Task: estimate the PBEsol result for the (110) surface of Sr3Ca4Zn in P4/mmm (13.7 Å film).
Answer: DOS within ~0.2 eV of E$_F$ 1.238 states/eV per atom

Task: estimate the MACE-MPA-0 (machine-learned potential) result for Ti$_3$TaIn$_2$C$_2$ in P3m1.
Answer: volume per atom 15.4 A^3/atom